Crystal, Symmetry, System, Functional, Remark, Result
Mg1 P2, Pna2₁, -, r2SCAN+rVV10, -, theoretical direct band gap 1.74 eV
CsLa2Ag3Te5, Cmcm, temperature: 300, Boltzmann equation in r2SCAN+rVV10, -, "BTE-calculated mean phonon thermal conductivity κ_ph at 300 K using the r²SCAN functional 0.77 W/m·K; κ_lat along the lowest-conductivity axis (T = 300 K, BTE, r²SCAN) 0.58 W/m·K; max-to-min anisotropy ratio of the phonon thermal conductivity at 300 K from r²SCAN BTE calculations 1.82; mean fractional phonon linewidth ⟨Γ/ω⟩ at T = 300 K from vdW-corrected r²SCAN 5.1 %; relative coherence contribution to the lattice thermal conductivity at 300 K (dispersion-corrected r2SCAN) 21 %"
(100)-oriented La2 Lu1 O10 S4 Ti4 Y1 surface, Amm2, -, r²SCAN, -, surface energy 1.02 J/m^2
Au3 La3 Sb4, I-43d, -, r²SCAN, -, V/N 26.6 Å^3/atom
Al1 B1 O3, Cc, -, r²SCAN, without LO-TO splitting, maximum zone-center phonon frequency (no LO-TO splitting) 1279 cm⁻¹
Ru3 Ti4, I4/mmm, -, r²SCAN, -, "spin polarization of the current (negative for minority spin) 0.00 %; smallest unscreened plasma frequency for any polarisation direction 2.78 eV; ħω_p (largest principal component) 4.40 eV; bulk resistivity times mean free path, ρ_0λ 14.5 10⁻¹⁶ Ω m²; resistivity–mean free path product along the most favorable axis 11.9 10⁻¹⁶ Ω m²; product of bulk resistivity and mean free path along the least favourable axis 26.4 10⁻¹⁶ Ω m²"
Al1 Li1 P2 Si7, P2₁/m, temperature: 300, "Boltzmann equation in PET-MAD, on a structure that the potential relaxed and DFT didn't", -, "direction-averaged lattice thermal conductivity at 300 K from the phonon BTE with a machine-learning interatomic potential 3.59 W/m·K; κ_ph at 300 K along the most thermally conductive direction, from the BTE using a machine learning potential (MLP) 4.98 W/m·K; phonon thermal conductivity κ_ph in the direction where it is lowest, from the Boltzmann equation with an ML potential at 300 K 1.27 W/m·K; κ_L anisotropy (max/min) at 300 K from the phonon BTE with an ML potential 3.92; mean phonon thermal conductivity κ_ph at 300 K for isotopically pure material (Boltzmann transport, machine-learned force field) 3.67 W/m·K; phonon ⟨Γ/ω⟩ at 300 K (MLIP, BTE) 3.74 %"
ordered CdSb₀.₅As₀.₅, Pca2₁, -, r2SCAN+rVV10, -, shear modulus 23 GPa; E 62 GPa